| Crystal | Case | Method | Remark | Result |
|---|---|---|---|---|
| the reaction N2* → 2 N* on Co/Si-terminated CoSi(100) | - | optB88-vdW//rev-vdW-DF2 | not checked against measurements | reaction energy (each species adsorbed separately) 0.81 eV |
| reaction TaHCp2* → TaCp2* + H* on Si-terminated TaSi2(10-12) | - | rev-vdW-DF2 | this method puts whole depositions too far uphill | reaction energy (each species adsorbed separately) 0.23 eV |
| amorphous Si3N4 with 4.3 NH2 and 4.3 NH per nm² | reaction MoOF4 → MoOF3* + F* at a full inhibitor layer of acetylacetone (enol) (bound by Hacac + NH2* → C5H7O2* + NH3; 3.4 per nm²), less one molecule per cell,, 1.16 nm² cell | optB88-vdW//r2SCAN+rVV10 | not checked against measurements; its edge-sharing tetrahedra may be unusually reactive; one patch of a glass that a learned potential made; other bonds change too; the slab has a lower form | reaction energy (from the separated reactants to the adsorbed products) -1.35 eV |
| reaction Ti(CH3CH(CH3)OH)(CH3CH(CH3)O)2(NH)* → Ti(CH3CH(CH3)O)2(NH)* + CH3CH(CH3)OH* on N/Ti-terminated TiN(100) | - | rev-vdW-DF2 | this method puts whole depositions too far uphill | reaction energy (each species adsorbed separately) 0.44 eV |
| amorphous Ta2O5 | reaction Ta-O + H2O → Ta-OH + H-O of one molecule with one Ta-O bond, at one 2.06 Å bond picked for a low transition state, with the attacked Ta bonded to 5 O, and the leaving O to 2 Ta at an angle of 139° to the bond | rev-vdW-DF2 on r2SCAN+rVV10 geometries | the same calculation in r2SCAN+rVV10 missed its lab check on reaction energies; a learned potential made the glass; other bonds change too; the search is unsure in glasses with a metal; the attacked bond doesn't fully break | reaction energy (from the free gas and the empty glass, negative if favourable) -0.48 eV |
| the reaction Ti(CH3)Cp2* → Ti(CH3)(Cp)* + (Cp)* on Si-terminated C54-TiSi2(111) | - | r2SCAN+rVV10//rev-vdW-DF2 | this method puts whole depositions too far uphill; the surface itself rearranges | reaction energy (each species adsorbed separately) 0.29 eV |
| elementary step Al(CH3CH(CH2)CH3)3* + TiCl4* → Al(CH3CH(CH2)CH3)3Cl* + TiCl3* over Al3Ti(110) with Al termination | - | optB88-vdW//rev-vdW-DF2 | this method puts whole depositions too far uphill | reaction energy (each species adsorbed separately) 0.20 eV |
| bare (110) face of molybdenum | reaction [C4H7O]* + MoOCl4 → Cl* + [C4H7O]MoOCl3* at a full inhibitor layer of butanal (bound by butanal → C4H7O* + ½ H2; 5.9 per nm²), surface cell area 1.54 nm² | optB88-vdW//r2SCAN+rVV10 | not checked against measurements | reaction energy (from the separated reactants to the adsorbed products) 0.27 eV |
| amorphous Al2O3 with 7.2 OH per nm² | reaction Ru(cymene)(chd) → Ru(cymene)* + chd (Ru(cymene)(chd) = (1,3-cyclohexadiene)(p-cymene)ruthenium), 1.11 nm² cell | rev-vdW-DF2//r2SCAN+rVV10 | not checked against measurements; one patch of a glass that a learned potential made; the adsorbed product is no minimum; the slab has a lower form | reaction energy (from the separated reactants to the adsorbed products) 1.75 eV |
| bare Ru(0001) | reaction Mo(cht)(CO)3 → C10H7MoO3* + H* (by C-H scission; Mo(cht)(CO)3 = tricarbonyl(cycloheptatriene)molybdenum), 1.01 nm² cell | RPBE//r2SCAN+rVV10 | not checked against measurements; other bonds change too | reaction energy (from the separated reactants to the adsorbed products, with the surface annealed) -1.22 eV |
| otherwise clean Si(001)-(2×1) with a Ge top layer | reaction AsH2* → AsH* + H* (decomposition of an adsorbed fragment; the group's H moves to a surface Ge atom that is three or more bonds from its site, and its As atom bonds to a surface Ge atom that is two bonds from its site) at the two atoms of one dimer (Ge-AsH2 and Ge-H), 2.36 nm² supercell | rev-vdW-DF2//r2SCAN+rVV10 | not checked against measurements | reaction energy (to the product, at the best site found) -0.26 eV |
| amorphous TiO2 with 4.1×10¹⁴ OH/cm² | reaction O-H* + MoO2Cl2 → O-MoO2Cl* + HCl at a full inhibitor layer of 3-hexyne (bound by hexyne + H* → C6H11*; 2.7 per nm²), surface cell area 1.46 nm² | optB88-vdW//r2SCAN+rVV10 | not checked against measurements; one patch of a glass that a learned potential made; the separated products may be too high | reaction energy (from the separated reactants to the separated products) -0.06 eV |